- elementary step SiF4* → SiF3* + F* on the F-precovered (14.8 per nm²) Si-terminated Mo3Si(110) surface, simulation cell of 1.35 nm² in the surface plane: rev-vdW-DF2 (remark: the layer has a lower arrangement that the search missed; the barrier may be too high, as the path starts above the reactants' lowest state; the surface itself rearranges; counts from the reactant's rearranged layer; the top may be too high, as its layer is in a higher form than the reactant's; may include a further rebuilding of the surface) Si–F distance in the transition state, breaking bond 2.06 angstrom, abs(ν_imag) at the TS, rigid slab 99 1/cm, Q_ads^TS (Bader, net) -0.40 e, change in forward activation energy on including zero-point energy -0.03 eV